Simulation summary

r2SCAN meta-GGA run on ordered Sn0.875Si0.125O2 in Immm, No. 71 finished: crystallographic density D_x = 6.68 g/cm3, signed distance to the hull of all other phases (positive above) = 71 meV atom⁻¹, atomisation energy per atom = 4.94 eV/atom
r2SCAN meta-GGA run on Tb2CuGe4O12 in P-1, No. 2 finished: shear modulus = 43 GPa, modulus of elasticity in tension = 114 GPa
HSE06+D3 run on AgZn2AlTe4 in I-42m, No. 121 finished: theoretical band-gap energy = 2.21 eV
HSE06 fit to orders run on InVCl3 in P63cm, No. 185, transition: Néel finished: MFA antiferromagnetic ordering temperature T_N by total-energy mapping with the HSE06 hybrid functional = 592 K, θ_CW (HSE06, fit to magnetic configurations) = -628 K, magnon bandwidth W from a fit to HSE06 energies of magnetic configurations = 99 meV
r2SCAN meta-GGA run on Mg2RhCu3 in R-3m, No. 166 finished: theoretical band-gap energy = 0.00 eV
r2SCAN meta-GGA run on triclinic RbNbO3 finished: shear modulus = 22 GPa, modulus of elasticity in tension = 56 GPa
the study of a defect (r²SCAN+rVV10, against HSE06's band edges) run on La3Cu3Bi4 in I-43d, No. 220, interstitial hydrogen atom finished: energy of formation of the defect with the Fermi energy at the gap centre, in the growth limit that favours it = 1.36 eV
optB86b-vdW run on TiNF in Pmmn, No. 59 finished: formation energy per atom = -2.37 eV/atom
RPBE run on Zr5Hg3 in I4/mcm, No. 140, (101)-oriented surface, slab: large finished: H adsorption energy (RPBE) = -1.02 eV
r2SCAN meta-GGA run on CuMg2GaS4 in Pmn21, No. 31 finished: bulk modulus K = 69 GPa
r²SCAN+U+rVV10 run on spinel ZnGa2O4 in Fd-3m, (100) surface finished: ionization potential = 6.35 eV
the study of a defect (r²SCAN, against HSE06's band edges, with one trapped carrier's self-interaction removed) run on ordered Mg0.75Cd0.25S in P-43m, No. 215, magnesium-site lithium finished: energy of formation of the defect with the Fermi energy at the gap centre, in the growth limit that favours it = 0.36 eV
the study of adsorption in HSE06 (starting from r²SCAN's structures) run on BaGa2As2 in P21/c, No. 14, (121)-oriented surface finished: CO adsorption energy (HSE06) = -0.21 eV
r²SCAN+rVV10 run on RbNdS2 in R-3m, (10-14) surface (remark: 4f levels left out) finished: semi-local DFT electron affinity (EA) = 2.44 eV, semilocal ionization energy = 4.97 eV
r2SCAN meta-GGA run on Ba3Ga3N5 in C2/c, No. 15, neutral gallium vacancy, Ga-rich finished: energy of formation = 4.06 eV
r²SCAN+rVV10 run on CaBi2Te4 in R-3m finished: formation energy per atom = -0.72 eV/atom
r²SCAN+rVV10 run on Sr2Zn3As2O2 in I4/mmm finished: crystallographic density D_x = 5.91 g/cm3, signed distance to the hull of all other phases (positive above) = -12 meV atom⁻¹, atomisation energy per atom = 3.83 eV/atom
HSE06 hybrid DFT run on Cu2MgSnSe4 in I-42m, No. 121 finished: formation energy per atom = -0.66 eV/atom
a constant relaxation time in r²SCAN with spin-orbit coupling run on Er3Cu3Sb4 in I-43d, No. 220, temperature: 300, doping: 20 finished: Seebeck coefficient at room temperature and an electron concentration of 10²⁰ cm⁻³ in the constant relaxation time approximation = -61 uV/K, p-type Seebeck coefficient S (CRTA, p = 10²⁰ cm⁻³, T = 300 K) = 170 uV/K
PET-MAD, on structures that it relaxed and DFT didn't run on Ti4N in Cmmm, (201) surface (remark: on (201), nearest to Ti) finished: dissociation barrier of adsorbed H2O (MLIP, on MLIP-relaxed structures) = 0.06 eV, E_TS for H2O dissociation (relaxed and evaluated with an ML potential) = -0.86 eV
r2SCAN meta-GGA run on Hf3Ni4As4 in Immm finished: crystallographic density D_x = 10.84 g/cm3, signed distance to the hull of all other phases (positive above) = 73 meV atom⁻¹, atomisation energy per atom = 5.19 eV/atom, electronic DOS g(E_F) = 0.40 per eV per atom
r²SCAN+rVV10 run on SrSn3Se4 in Pm, No. 6 finished: crystallographic density D_x = 5.69 g/cm3, signed distance to the hull of all other phases (positive above) = 31 meV atom⁻¹, atomisation energy per atom = 3.82 eV/atom
r2SCAN meta-GGA run on Zr15N16 in P-1, No. 2 finished: elongation of the equilibrium crystal habit = 1.01, flatness of the crystal's equilibrium form = 1.02, proportion of the equilibrium particle surface occupied by the dominant facet type = 33.6 %, ⟨γ⟩_Wulff = 1.54 J/m², E_form (5 nm NP) = -1.736 eV/atom, ECS sphericity = 0.81
the study of doping limits (r²SCAN, against HSE06's band edges) run on Sr2NbN3 in C2/c, No. 15 finished: n-type Fermi-level pinning position below the conduction band edge = -0.25 eV, p-type Fermi level limit above E_v = 0.62 eV